{"formula": "low-density amorphous InGaZnO4 (4.75 g/cm³)", "case": "O atom (bonded to 2 In and 1 Ga at 1.88 to 2.12 Å), pristine structure from quench run 4", "xc": "r2SCAN with semicore states", "remark": "such values missed their lab check; a learned potential made the glass", "C_Q (e²qQ/h) of ¹⁷O [MHz]": 4.92}